Computed values

Q: What does r2SCAN give for an O atom (bonded to 1 In, 1 Ga and 2 Zn; 2.73 Å from the defect) at an O vacancy holding one H (charge +1; as H on metal; the missing O was bonded to 1 In, 2 Ga and 1 Zn; nearest metals Ga at 1.9 Å, Ga at 2.2 Å, In at 2.3 Å, Zn at 2.5 Å and Ga at 3.0 Å) in reduced-density amorphous InGaZnO$_{4}$ (ρ = 4.75 g cm⁻³) (remark: such values missed their lab check; a learned potential made the glass)?
A: The C_Q(¹⁷O) is -2.04 MHz and the EFG asymmetry parameter η is 0.56.